Simulation summary

[r2SCAN] tetragonal ordered Ga0.6Al0.4As in I-4m2, under uniaxial strain of +1.5% in the [100] direction: direction-averaged hole mass m_h (harmonic mean) = 0.182 m0, ΔE vs. the undeformed cell = 1.834 meV/atom, applied uniaxial stress (σ > 0 for tension) = 1.752 GPa
[HSE06] tetragonal AgGdOSe in P4/nmm: direction-averaged hole mass m_h (harmonic mean) = 0.491 m0, maximum local spin moment = 6.938 Bohr magnetons
[r2SCAN] trigonal HgPbTe4Zn2 in P3m1: direction-averaged hole mass m_h (harmonic mean) = 0.514 m0, 50th-percentile optical transition energy = 3.829 eV
[r2SCAN] monoclinic AgCuP2Rb4 in Cm (remark: doubtful): direction-averaged hole mass m_h (harmonic mean) = 2.029 m0
[r2SCAN+rVV10] tetragonal ordered Ga0.2Al0.8As in I-4m2, uniaxial [110] strain of +2%, laterally clamped: direction-averaged hole mass m_h (harmonic mean) = 0.240 m0
[rVV10] F in R-3m, at 6 GPa (remark: doubtful: two programs disagree under rVV10): direction-averaged hole mass m_h (harmonic mean) = 2.378 m0
[HSE06] cubic CaO6Pb2Ti in F-43m, lattice parameters set to SrTiPb2O6 values (remark: doubtful): direction-averaged hole mass m_h (harmonic mean) = 1.328 m0
[MS0] Al7PSb6 in I-4m2: direction-averaged hole mass m_h (harmonic mean) = 0.243 m0